Calculations on ZrRhPdCu [Pmmm] with PET-OMat-S (machine-learned potential) yield a V/N of 15.4 Å^3/atom.